First-principles data

Within r2SCAN+rVV10, the reaction GeH2(g) + H* → GeH3* (insertion in a surface bond) at a surface Ge atom on Ge(110):H (1.36 nm² supercell) (remark: not checked against measurements) is found to have a transition-state energy relative to the adsorbed state of 0.06 eV, a transition state energy with respect to the isolated reactants of -0.95 eV and a reverse barrier height Eb,rev of 1.40 eV. Within RPBE-D3//r2SCAN+rVV10, phenol adsorbed on α-cristobalite SiO2(101) with 2.4 OSiMe3 and 2.4 OH per nm² (coverage 0.61 × 10¹⁴ cm⁻², molecular state) (remark: not checked against measurements; distant slab atoms move, so it may depend on the cell's size; one of several forms of this termination) is found to have an E_ads (negative for stable adsorption) of -0.76 eV. Within r2SCAN+rVV10, the reaction PH3(g) → PH2* + H* (dissociative adsorption) at two atoms of one trimer (bare As and bare As) on (111)B-oriented GaAs with a clean 2×2 surface (1.66 nm² supercell) (remark: not checked against measurements) is found to have an E_ads of the unreacted molecule (negative = bound) of -0.24 eV and a reaction energy with the separated reactants as the zero of energy, to the product of -0.02 eV. a free pair of neutral antimony and lead atoms (ΔE = E_pair − ΣE_atom, lowest electronic state identified) was studied in scalar-relativistic Hartree-Fock (remark: not checked against measurements; lacks spin-orbit coupling, which matters here), where its interaction energy ΔE_int at 2 Å equals 5.618 eV, its interaction energy ΔE_int at 2.2 Å equals 2.166 eV and its interaction energy ΔE_int at 2.4 Å equals 0.556 eV. H₃PO₄-mediated Si–N bond cleavage in the Si(NH₂)₂(OH)-NHSiH₃ cluster model of SiN_x in water (microsolvated by 3 extra waters, 1 mol/L etchant, associative route) was studied in ωB97M-V/C-PCM//B3LYP-D4 (remark: this method missed its lab check; probably overstates the barrier, as another protonated group would leave first; ωB97M-V's Si-N barriers are far below those from measured etch rates), where its free energy of activation ΔG_act (25 °C, max. rise from reactants or any prior minimum, even off-path) equals 55.4 kJ/mol and its per-bond log10 TST rate (rate in s⁻¹) for 1 M etchant at T = 25 °C equals 3.1. Within B2GP-PLYP-D3(BJ)//ωB97X-D3(BJ), gaseous Co(MeCp)(CO)⁺ (quartet, cation of: carbonyl(methylcyclopentadienyl)cobalt) (remark: the doublet is spin-contaminated, so the true gap may differ much; a ground state's spin is unsure) is found to have a ΔEel(quartet → doublet) of -0.31 eV. Within HSE06 ΔSCF on r2SCAN geometries, an O atom (neighbours Ga at 1.84 Å (which has 4 O), Zn at 1.95 Å (4 O), Zn at 1.95 Å (4 O), Zn at 2.41 Å (4 O); 2.58 Å from the defect) at an O vacancy holding one H (charge +1; as H on metal; the missing O was bonded to 1 In and 2 Zn; nearest metals Zn at 1.8 Å, Zn at 1.9 Å, In at 2.8 Å, Zn at 2.8 Å and Zn at 3.3 Å) in amorphous In-Ga-Zn oxide (In:Ga:Zn = 1:1:2) (remark: not checked against measurements; a learned potential made the glass; without the cell's charged background, about 0.2 eV higher per unit of positive charge) is found to have a core-electron binding energy shift ΔCEBE of O 1s from the O mean in the defect-free film of 0.48 eV. Within DFT-PBEsol, anatase TiO2 with 1 Al for Ti and 1 Cl for O in 16 formula units (lowest arrangement found, stress-free, space group P1, the ideal anatase cell's axes a ≤ b) (remark: not checked against measurements) is found to have a lattice parameter a of 3.756 Å, a lattice parameter b of 3.822 Å, a c-axis length of 9.538 Å, a Vf.u. of 34.23 Å^3 and a largest cell-angle deviation Δθ_max from 90° of 0.2 deg. Within r2SCAN+rVV10, F on P's site in free-standing monolayer phosphorene (remark: not checked against measurements) is found to have a formation energy when neutral (from F2 gas and black P) of -1.66 eV and a formation energy when neutral (with P from the monolayer itself and the rest from the elements) of -1.57 eV. Within DFT-r2SCAN, Si-doped InP (F-43m, 6.25% of In sites substituted, 1.2×10²¹ cm⁻³) (regular array of uncharged dopant atoms, r2SCAN+rVV10-optimized cell of the undoped host, spin-orbit effects omitted) (remark: the same calculation in HSE06 missed its lab check) is found to have a calculated Eg(charged) − Eg(neutral) for the undoped host with as many extra electrons in jellium of -0.018 eV. Within RPBE ΔSCF on r2SCAN+rVV10 geometries, a C atom (bonded to 2 H, O and C) of intact adsorbed BuOH on O(2×2)/Ru(0001) surface with hcp-site O at 1/4 ML coverage (adsorbed at an areal density of 0.99/nm²) (remark: its lab check passed, but had no case like this) is found to have a C 1s BE (vs. EF, one-point calibration to experiment) of 286.16 eV. Within r2SCAN molecular dynamics, one impact of a neutral 25 eV Ar atom on Si0.5Ge0.5(100)-(2×1), with one Cl on each dimer atom (incident along the normal, aimed at a point 0.1 Å from the highest atom, which is Cl, on a line that passes 0.10 Å from Cl 2.0 Å above the top and 0.75 Å from Ge at the top, slab at 0 K, depths below the host's highest atom, negative above it) (remark: one trajectory, not a mean) is found to have a projectile's kinetic energy 1.2 fs into the simulation of 25.01 eV, a projectile's kinetic energy 7.1 fs into the simulation of 24.93 eV, a projectile's kinetic energy 13 fs into the simulation of 23.94 eV, a projectile's kinetic energy 19.3 fs into the simulation of 17.55 eV, a projectile's kinetic energy 25.9 fs into the simulation of 3.97 eV and a projectile's kinetic energy 38.2 fs into the simulation of 0.62 eV.